Calculated properties

Ni3TeO6 (R3) (-2% biaxial strain parallel to (0001)) was studied in r²SCAN, where its magnetic moment equals 0.20 μ_B/atom. Within optB88-vdW, CoPtNi (P3m1) is found to have a magnetic moment of 0.91 μ_B/atom. HfVC (P3m1) was studied in r²SCAN, where its magnetic moment equals 0.24 μ_B/atom. MnCoPd2 (Pmmm) was studied in WC, where its magnetic moment equals 1.58 μ_B/atom. Within PBE+U, Li7Cr5O12 (C2/m) is found to have a magnetic moment of 0.54 μ_B/atom. Within optB86b-vdW, a 2D form of WMo2ReTe8 is found to have a magnetic moment of 0.06 μ_B/atom. Cu2Mn2AsP (P4mm) was studied in GGA-PBEsol (remark: not the ground state), where its magnetic moment equals 0.71 μ_B/atom. Ba2CuMoSe6 (I4/m) was studied in HSE, where its magnetic moment equals 0.16 μ_B/atom. Within GGA-PBEsol, magnetite (Fe3O4) (at 8 GPa) is found to have a magnetic moment of 0.57 μ_B/atom. In the lab, Fe3O4 (inverse spinel, Fd-3m) at ambient pressure shows a saturation moment per atom of 0.586 μB (low temperature). hcp Co was studied in AM05, where its magnetic moment equals 1.55 μ_B/atom. Measurements on it find a saturation moment per atom of 1.7 μB (0 K). Within GGA-PBE, Sr2HfFeO6 (Fm-3m) is found to have a magnetic moment of 0.20 μ_B/atom. Within GGA-PBE, MnFeGaAs (P2_1) (+0.75% biaxial strain parallel to (010)) is found to have a magnetic moment of 0.76 μ_B/atom. Fe2CoNi (P4/mmm) (uniaxial [100] strain of -2.25%, laterally clamped) was studied in GGA-PBE, where its magnetic moment equals 1.71 μ_B/atom. Within r²SCAN, FeSb2F12 (I-42d) is found to have a magnetic moment of 0.27 μ_B/atom. SrFeCO2 (P4/mmm) (+0.75% uniaxial strain along [001]) was studied in r²SCAN+rVV10, where its magnetic moment equals 0.37 μ_B/atom. Within GGA-PBE, TbCoGa5 (P4/mmm) (+2.4% biaxial strain parallel to (100)) is found to have a magnetic moment of 0.82 μ_B/atom.